Computed values

Formula; System; Functional; Remark; C–Si distance in the transition state, breaking bond [Å]; abs(ν_imag) at the TS, rigid slab [cm⁻¹]; Q_ads^TS (Bader, net) [e]; ZPE correction to E_a,fwd [eV]
C–SiI3 bond scission in cyclo[C(CH3)(SiI3)CHCHCHCH]* giving (MeCp)* + SiI3* on Si-terminated HfSi(210) (lattice axes b < c < a); -; rev-vdW-DF2; "it probably has a faster way to split; further bonds break past the saddle"; 2.78; 158; -1.24; -0.04
surface step SiH3CH3(ads) → CH3(ads) + SiH3(ads) on Ni/Si-terminated NiSi(111) with a preadsorbed PF3 coverage of 2.6 nm⁻²; periodic surface cell of 1.16 square nanometres; rev-vdW-DF2; -; 2.27; 342; -0.23; -0.05